Simulation summary

formula	symmetry	case	functional	remark	result
beta-Si3N4	-	osmium-for-silicon substitution (Os(Si)), spin state with total moment 1 μB for defect charge -5 and 0 μB for defect charge -6	r2SCAN meta-GGA	an unsure charge correction; such values missed their lab check	emission width at 0 K (hole capture at charge -6) 0.50 eV
the gas-phase dissociative ionization e⁻ + TeMeCl → TeCl⁺ + CH3 + 2 e⁻	-	-	r2SCAN-D4//ωB97X-D3(BJ)	not checked against measurements	thermochemical threshold energy at 0 K 10.82 eV
amorphous 4:1:1 indium-gallium-zinc oxide	-	Zn atom (bonded to 4 O; 2.43 Å from the defect) at interstitial H (charge +1; as a hydroxyl; nearest metals Zn at 2.4 Å, In at 2.5 Å, In at 2.6 Å, In at 2.7 Å and In at 2.7 Å)	r2SCAN meta-GGA	such values missed their lab check; a learned potential made the glass	quadrupole coupling C_Q of ⁶⁷Zn -17.5 MHz; field-gradient asymmetry η 0.62
previously adsorbate-free (110) face of rutile-structure TiO2 loaded with 0.9 HF per square nanometer	-	surface unit cell of 1.15 nm²	r2SCAN+rVV10	sensitive to the slab's thickness	mean Bader charge (added F bonded to 1 Ti) -0.63 e; mean F-Ti bond length (added F bonded to 1 Ti) 1.782 Å
Sr2Au6Ga3	R-3c	r2SCAN structure	DFT (PBEsol)	-	mean Fermi velocity 6.07 ×10⁵ m/s
the aqueous cleavage of the Si-N bond of Si(NH2)F2-N(SiH3)2 (a cluster model of silicon nitride) by acid hydrolysis with H3O⁺	-	3 further explicit waters, etchant at 1 mol/L, associative path	PBE0-D3(BJ)/SMD//B3LYP-D4	this method missed its lab check; ωB97M-V's Si-N barriers are far below those from measured etch rates	Gibbs energy barrier at 25 °C (largest rise from the reactants or any minimum reached first) 37.4 kJ/mol; log10 of the Eyring rate per bond in s⁻¹ (25 °C, 1 mol/L of etchant) 6.2
aniline adsorbed on bare β-Ga2O3(010)	-	coverage 0.73 per nm², intact	r2SCAN+rVV10	the surface is metastable, as it has a lower form	shortest bond from adsorbate N to surface Ga 2.02 Å; shortest hydrogen bond (N-H···O, from the adsorbate's H to the acceptor) 1.64 Å; largest change in N-H bond length on adsorption 0.063 Å; largest change in C-N bond length on adsorption 0.055 Å; largest change in C-C bond length on adsorption 0.016 Å
OH-terminated amorphous SiO2 (4.1 OH nm⁻²)	-	MoOF4 adsorbed on a full inhibitor layer of (dimethylamino)trimethylsilane (bound by SiMe3(NMe2) + H* → SiC3H9* + C2H7N; 2.8 per nm²), less one molecule per cell,, cell footprint 1.45 nm², gas pressure set to 10 Pa	transition-state theory on r2SCAN+rVV10	not checked against measurements; one patch of a glass that a learned potential made; the slab has a lower form; with estimated vibrations	log10 of the equilibrium fractional coverage by the intact molecule, ignoring reactions (400 °C) -6.9
reaction Pt(CH3)3(Cp)* + H* → Pt(CH3)2(Cp)* + CH4* on Si-terminated PtSi(011) (axes b < a < c)	-	-	harmonic transition-state theory on RPBE//rev-vdW-DF2	-	log10 of the forward rate constant in s⁻¹ (200 °C, per site at unit coverages) 1.2; log10 of the forward rate constant in s⁻¹ (300 °C, per site at unit coverages) 3.1; log10 of the forward rate constant in s⁻¹ (400 °C, per site at unit coverages) 4.5; log10 of the backward rate constant in s⁻¹ (300 °C, per site at unit coverages) -9.1
gaseous TeMe(NCO)	-	name: (isocyanato)(methyl)tellurium	ωB97M-V without VV10//ωB97X-D3(BJ)	-	dipole moment 3.53 D
hydroxylated α-Al2O3(0001), with 15.3 bridging OH per nm²	-	band of the Si-O stretch of O bonded to two Al and Si (one mode per cell) at the reacting site after the step O-H* + SiCl4 → O-SiCl3* + HCl, 1.4 nm² cell	rev-vdW-DF2	the product may have lower forms	mean length of the stretching bonds 1.594 Å
bare Mo(110)	-	MoOCl4 adsorbed on a full inhibitor layer of acetylacetone (enol) (bound by Hacac → C5H7O2* + ½ H2; 3.3 per nm²), 1.54 nm² cell, gas at 10 Pa	transition-state theory on r2SCAN+rVV10	not checked against measurements; each molecule is taken to wait as the bound ion; the adsorbed precursor is ionized, so this holds only at about one per cell; with estimated vibrations	log10 of the equilibrium fractional coverage by the intact molecule, ignoring reactions (400 °C) 0.0
gaseous AlHBr	-	name: bromohydridoaluminium	ωB97M-V without VV10//ωB97X-D3(BJ)	-	dipole moment 1.65 D
dissociative ionization of gaseous SnBrI2 into SnBrI + I⁺ + 2 e⁻ by electron impact	-	-	r2SCAN-D4//ωB97X-D3(BJ)	not checked against measurements	thermochemical threshold energy at 0 K 11.49 eV
amorphous In-Ga-Zn oxide (In:Ga:Zn = 1:1:2)	-	Zn atom (bonded to 4 O; 3.02 Å from the defect) at an O vacancy holding one H (charge +1; as H on metal; the missing O was bonded to 2 In and 2 Zn; nearest metals Zn at 1.9 Å, In at 2.1 Å, In at 2.5 Å, Zn at 3.0 Å and Ga at 3.4 Å)	LAK on r2SCAN geometries	such values missed their lab check; a learned potential made the glass	quadrupole coupling C_Q of ⁶⁷Zn 33.0 MHz
the bcc Mo(110) / 7 atomic planes of Ta-terminated rock-salt TaN(111) / fcc Cu(111) junction	-	listed from the bottom up, matched at 10:9:12 surface cells, strained by up to 3.8%, each crystal's close-packed rows turned from the last one's by 0° then 29°	LAK + Landauer transport	the same calculation in r2SCAN missed its lab check on sharp joins of pure metals; an idealized interface; a lower structure may exist	specific resistance 3.05 fΩ m²; mean electron reflection probability (incident from the lower Mo) 77.1 %; mean electron reflection probability (incident from the upper Cu) 77.2 %; Landauer conductance per area 0.2527 ×10¹⁵ S/m²
2×1-reconstructed Si(001) with rebonded SB steps, otherwise H-terminated	-	reaction Si3H8(g) → Si2H5* + SiH3* (dissociative adsorption) at two neighbouring rebonded atoms at a step's foot (bare Si and bare Si), surface cell area 4.73 nm²	transition-state theory on r2SCAN+rVV10	this method missed its lab check on barriers; a barrierless path may exist	log10 of the rate of crossing the barrier in s⁻¹ (from the gas at 1 Torr, per free site, 400 °C) 2.7; log10 of the rate of crossing the barrier in s⁻¹ (from the gas at 1 Torr, per free site, 600 °C) 2.3; log10 of the rate of crossing the barrier in s⁻¹ (from the gas at 1 Torr, per free site, 800 °C) 2.2; log10 of the rate of crossing the barrier in s⁻¹ (from the gas at 1 Torr, per free site, 1000 °C) 2.1; log10 of the rate constant of crossing the barrier in s⁻¹ (from the adsorbed state, 400 °C) 10.4; log10 of the rate constant of crossing the barrier in s⁻¹ (from the adsorbed state, 600 °C) 10.8
TiSi2	Fddd, No. 70	neutral vacancy on the titanium sublattice (V(Ti)), referenced to elemental Ti	PBEsol on rescaled r2SCAN geometries	not checked against measurements	defect formation energy 4.15 eV
ytterbium-doped wurtzite GaN (4.17% of cation sites)	-	zero stress, single Ga46Yb2N48 SQS, lowest-energy unconstrained switching path found, 48 f.u. reversed	r2SCAN meta-GGA	not checked against measurements	switching barrier 108.2 meV per formula unit
the gas-phase dissociative ionization e⁻ + BCl3(NH3) → BCl2(NH3)⁺ + Cl + 2 e⁻	-	-	ωB97M-V//ωB97X-D3(BJ)	not checked against measurements	thermochemical threshold energy at 0 K 10.53 eV
the gas-phase dissociation ZrF2Cl⁻ → ZrFCl + F⁻	-	-	ωB97M-V//ωB97X-D3(BJ)	not checked against measurements	dissociation energy at 0 K 4.72 eV
gas-phase ion-pair dissociation e⁻ + Mo(CF3)Cl5 → Mo(CF3)Cl4⁺ (rearranged) + Cl⁻ + e⁻	-	-	ωB97M-V//ωB97X-D3(BJ)	not checked against measurements; far from the other functionals	thermochemical threshold energy at 0 K 5.89 eV
the aqueous cleavage of the Si-N bond of SiF3-N(SiH3)2 (a cluster model of silicon nitride) by water (helped by NH4⁺)	-	3 further explicit waters, etchant at 1 mol/L, associative path	LC-ωPBE-D3(BJ)/SMD//B3LYP-D4	this method missed its lab check; ωB97M-V's Si-N barriers are far below those from measured etch rates	Gibbs energy barrier at 25 °C (largest rise from the reactants or any minimum reached first) 41.3 kJ/mol; log10 of the Eyring rate per bond in s⁻¹ (25 °C, 1 mol/L of etchant) 5.6
amorphous 2:1:1 indium-gallium-zinc oxide	-	O atom (bonded to 3 In and 1 Zn at 1.97 to 2.37 Å), defect-free, melt-quenched sample 3	r2SCAN with semicore states	such values missed their lab check; a learned potential made the glass	quadrupole coupling C_Q of ¹⁷O 2.42 MHz